Simulation summary

| compound | symmetry | case | lab value | functional | result |
|---|---|---|---|---|---|
| Ni5Pt (110) surface | P4/mmm, tetragonal | d_slab = 7.3 Å | - | r²SCAN | density of states within about 0.2 eV of the Fermi level 1.206 states/eV per atom; spin polarisation near the Fermi level -71.97 %; largest spin moment on one atom 0.946 μB |
| CdLiPSe4 | I-4, tetragonal | - | - | MACE-MPA-0 (machine-learned potential) | bulk modulus 19 GPa |
| AlZrHf5As2 | Amm2, orthorhombic | - | - | GGA-PBEsol | energy of formation -0.7 eV/atom |
| CaPbO3 | Pnma | (100) surface, 11.8 Å film | - | HSE | ionization energy 7.0 eV |
| Cs2H2SSe | P1, triclinic | V_H^0 (next to 1 S), 36-atom simulation cell | - | WC | net spin moment of the cell 1 μB |
| Mo2RuCu | P4mm | Pb substituting for Mo (next to 2 Cu, 8 Mo and 4 Ru), 1 in 16 | - | HSE03 | density of states within about 0.4 eV of the Fermi level 0.721 states/eV per atom |
| chalcopyrite AlAgTe2 | - | - | a = 6.309, c = 11.85 Å (chalcopyrite, 298 K) | GGA-PBEsol | lattice constant a 6.281 Å; lattice constant c 12.11 Å |
| VMo2WSe8 | P3m1, trigonal | Ta_Mo (site 2 of 2), on 1 of 6 sublattice sites | - | rVV10 | density of states within about 0.4 eV of the Fermi level 0.273 states/eV per atom; spin polarisation near the Fermi level -14.02 %; net spin moment of the cell 2.848 μB; largest spin moment on one atom 0.943 μB |
| CoSBr | C2/m, monoclinic | - | - | PBEsol+DMFT | largest lasting moment of a d shell in the paramagnet 0.043 μB; largest instantaneous moment of a d shell 1.317 μB |
| Sr2P (11-20) surface | R-3m, rhombohedral | d_slab = 8.8 Å | - | r²SCAN | surface energy 0.6 J/m2 |
| TaTiO4 | P2/c, monoclinic | - | - | r2SCAN+SOC | net moment 0.2 μB/atom |
| Chevrel-phase Mo6YS8 | R-3, rhombohedral | - | - | HSE03 | density of states within about 0.4 eV of the Fermi level 0.324 states/eV per atom |